Computed values

crystal; symmetry; system; theory; result
tetragonal In2SnSe(110) surface; I-42d, tetragonal; 6.7-Å-thick slab; PBEsol; work function φ 4.45 eV
orthorhombic HfTiRh2Si2; Pmn2_1, orthorhombic; -; TM; computed band gap E_g 0.00 eV